Relaxed structures from a DFT study of the aqueous equilibrium [Co(H2O)6]²⁺ + C7H4O3²⁻ ⇌ [Co(C7H4O3)(H2O)4] + 2 H2O; ligand, in any protonation state: salicylate

They can include metastable forms and fragments. Learned potentials proposed many of the starting structures.

A dissolved species (7 C, 1 Co, 12 H and 7 O atoms, quartet), relaxed in B3LYP-D4 in a continuum of water:
27
pbc="F F F"
Co -1.078 0.687 1.015
O -0.221 0.859 -0.751
C 0.585 -0.076 -1.221
C 1.663 0.324 -2.056
C 2.559 -0.591 -2.591
C 2.413 -1.963 -2.323
C 1.353 -2.38 -1.527
C 0.429 -1.477 -0.96
C -0.694 -2.055 -0.143
O -1.377 -1.291 0.632
O -0.943 -3.283 -0.232
H 1.77 1.393 -2.261
H 3.38 -0.238 -3.221
H 3.117 -2.69 -2.735
H 1.22 -3.443 -1.319
O -0.753 2.76 1.569
O -3.021 1.325 0.219
O 0.776 0.18 2.085
O -2.149 0.45 2.873
H 0.128 3.089 1.33
H -1.374 3.375 1.145
H -2.965 1.509 -0.733
H -3.385 2.136 0.608
H 1.473 0.848 1.984
H 1.169 -0.641 1.747
H -2.387 1.275 3.325
H -1.687 -0.084 3.54

A dissolved species (7 C, 1 Co, 14 H and 8 O atoms, quartet), relaxed in B3LYP-D4 in a continuum of water:
30
pbc="F F F"
Co 1.263 1.522 -0.778
O -0.271 -0.074 1.839
C -0.877 -1.195 1.49
C -1.451 -2.03 2.486
C -2.163 -3.181 2.164
C -2.353 -3.554 0.824
C -1.803 -2.754 -0.176
C -1.049 -1.608 0.128
C -0.433 -0.835 -0.993
O 0.787 -0.464 -0.843
O -1.1 -0.567 -2.026
H -1.327 -1.731 3.531
H -2.585 -3.794 2.966
H -2.917 -4.454 0.568
H -1.933 -3.028 -1.227
O 2.076 0.97 1.142
O 1.787 3.577 -0.813
O -0.532 1.963 0.288
O 0.242 1.72 -2.67
O 3.205 1.202 -1.618
H -0.578 1.172 0.932
H 3.543 0.305 -1.464
H -0.345 0.918 -2.643
H 2.237 1.698 1.762
H 1.114 4.177 -0.454
H 3.257 1.332 -2.579
H 1.286 0.468 1.507
H -1.344 1.946 -0.24
H -0.351 2.484 -2.74
H 2.615 3.816 -0.364

A dissolved species (7 C, 1 Co, 10 H and 6 O atoms, quartet), relaxed in B3LYP-D4 in a continuum of water:
24
pbc="F F F"
Co 1.768 -0.105 0.361
O 0.096 0.87 0.459
C -1.073 0.447 0.01
C -2.196 1.283 0.263
C -3.474 0.952 -0.159
C -3.696 -0.244 -0.863
C -2.615 -1.074 -1.125
C -1.298 -0.771 -0.71
C -0.233 -1.767 -1.071
O 0.984 -1.586 -0.677
O -0.535 -2.773 -1.753
H -2.013 2.211 0.812
H -4.307 1.626 0.061
H -4.699 -0.516 -1.2
H -2.771 -2.005 -1.672
O 2.664 -1.252 1.852
O 2.583 1.556 1.582
O 3.288 0.383 -0.98
H 2.229 -2.089 2.084
H 3.524 1.759 1.459
H 3.7 1.26 -0.909
H 2.12 2.39 1.405
H 3.091 0.253 -1.923
H 2.865 -0.809 2.693

A dissolved species (7 C, 1 Co, 12 H and 7 O atoms, quartet), relaxed in B3LYP-D4 in a continuum of water:
27
pbc="F F F"
Co -1.908 0.887 -1.137
O 1.706 -2.07 -0.374
C 2.026 -1.347 0.721
C 3.135 -1.746 1.484
C 3.497 -1.025 2.619
C 2.764 0.104 3.017
C 1.664 0.501 2.264
C 1.276 -0.209 1.112
C 0.102 0.23 0.324
O -0.584 1.238 0.646
O -0.233 -0.438 -0.724
H 3.701 -2.625 1.168
H 4.363 -1.347 3.203
H 3.053 0.665 3.908
H 1.081 1.376 2.556
O -3.077 -0.72 -0.18
O -3.293 2.206 -0.863
O -2.38 -0.015 -3.03
O -0.573 2.269 -2.182
H 0.902 -1.639 -0.776
H -2.767 -1.612 -0.406
H -4.018 -0.711 -0.418
H -4.183 1.833 -0.936
H -2.791 0.573 -3.684
H -2.969 -0.785 -2.97
H 0.34 1.944 -2.247
H -0.834 2.466 -3.095

A dissolved species with 12 outer waters (7 C, 1 Co, 36 H and 19 O atoms, quartet), relaxed in B3LYP-D4 in a continuum of water:
63
pbc="F F F"
Co -0.7 0.182 -0.066
O -0.243 0.404 -2.04
C 0.572 -0.471 -2.625
C 1.499 0.007 -3.582
C 2.371 -0.849 -4.243
C 2.346 -2.227 -3.979
C 1.433 -2.717 -3.052
C 0.539 -1.875 -2.359
C -0.408 -2.515 -1.39
O -1.044 -1.793 -0.544
O -0.562 -3.766 -1.417
H 1.513 1.08 -3.783
H 3.079 -0.442 -4.971
H 3.032 -2.906 -4.491
H 1.399 -3.787 -2.839
O -0.427 2.251 0.511
O -2.852 0.639 -0.494
O 1.293 -0.25 0.444
O -1.437 -0.24 1.912
H 0.37 2.691 0.132
H -1.189 2.786 0.177
H -2.961 0.543 -1.473
H -3.328 -0.135 -0.118
H 1.963 0.472 0.548
H 1.474 -0.93 1.144
H -1.051 0.377 2.568
H -1.25 -1.157 2.229
O -2.673 0.357 -3.201
H -1.725 0.386 -2.911
H -2.814 1.185 -3.685
O 2.474 1.94 3.425
H 2.797 2.667 3.978
H 1.485 2.02 3.421
O 1.749 -2.135 2.313
H 0.833 -2.41 2.546
H 2.095 -1.643 3.094
O 1.6 3.567 -0.845
H 1.63 4.515 -0.647
H 0.964 3.466 -1.604
O -0.919 -2.808 2.695
H -1.193 -3.516 2.05
H -1.227 -3.105 3.564
O -0.228 1.942 3.19
H -0.328 2.227 2.247
H -0.759 2.56 3.715
O -1.588 -4.709 0.885
H -2.551 -4.75 0.786
H -1.255 -4.359 0.01
O -0.343 3.019 -2.657
H -1.127 3.283 -2.142
H -0.271 2.039 -2.493
O -2.58 3.367 -0.691
H -3.17 4.016 -0.279
H -3.003 2.491 -0.561
O 3.097 1.76 0.719
H 2.64 2.455 0.2
H 2.922 1.966 1.665
O 2.875 -0.631 4.344
H 2.752 0.311 4.07
H 2.44 -0.699 5.207
O -3.645 -1.946 0.227
H -3.686 -2.12 1.179
H -2.695 -2.079 -0.012
